tetragonal CaCu2Zn2 [I4/mmm]
functional: HSE12s
remark: without LO-TO splitting
highest optical phonon frequency at Γ: 193 cm⁻¹

tetragonal ScAgPdIn [I-4m2], with the lattice vectors of ScIrPdIn
functional: r²SCAN
average DOS within approximately ±0.2 eV of the Fermi level: 0.471 states/eV per atom
average band velocity magnitude at E_F: 5.087 10⁵ m/s

rhombohedral Al3ScO6 [R-3]
functional: HSE
computed lowest direct bandgap: 6.281 eV

monoclinic Ba2SrCu3O6 [C2/m], biaxially strained by +2.4% in the (100) plane, cell otherwise fixed
functional: r²SCAN
frequency of the lowest Γ-point optical mode (negative values denote imaginary frequencies): 101.6 cm⁻¹

NaSc2BiO6 [R3], at 4 GPa
functional: HSE
frequency of the lowest Γ-point optical mode (negative values denote imaginary frequencies): 155.7 cm⁻¹

Ca2Zn3Se4Te [Imm2]
functional: r²SCAN
ρ: 4.206 g/cm^3
average distance from each atom to its closest neighbor: 2.603 angstrom
a-axis length: 4.221 angstrom
unit-cell edge length b: 4.274 angstrom
lattice parameter c: 31.51 angstrom
average of the 4 shortest interatomic distances from the Ca site: 2.854 angstrom

hexagonal ThTlInF6 [P-6]
functional: r²SCAN
hole effective mass (harmonic mean over directions): 1.414 mₑ
highest Γ-point phonon frequency of the simulation cell: 440.9 cm⁻¹

hexagonal HfAlSi [P-62m]
functional: AM05
average DOS within approximately ±0.2 eV of the Fermi level: 0.612 states/eV per atom